DFT results

At the r²SCAN level, a gallium-for-hafnium substitution (Ga_{Hf}) in monoclinic Hf1 O4 Zr1 in Pc (net spin 0 μB at charge -1 and 1 μB at charge -2) (remark: one charge is never the lowest (negative U); one charge would lose its carrier to a band; from an extrapolated curve; such barriers missed their lab check, and real ones can be far lower) shows a classical electron trapping barrier from configuration-coordinate potential energy curves, defect charge -1 before capture of 0.36 eV and a Marcus barrier for electron capture in charge state -1 of 0.35 eV. At the LAK on r2SCAN geometries level, a Ga atom (bonded to 4 O; 2.78 Å from the defect) at an O vacancy holding one H (charge -1; as H on metal; the missing O was bonded to 3 In; nearest metals In at 1.9 Å, In at 1.9 Å, In at 2.0 Å, Zn at 2.9 Å and Ga at 3.5 Å) in amorphous InGaZnO4 (cooled at 3 K/ps) (remark: such values missed their lab check; a learned potential made the glass; metals trap two of the electrons, and in HSE06 such forms are almost never as stable as charge +1; includes a lasting rearrangement of the glass) shows a C_Q(⁷¹Ga) of 16.1 MHz.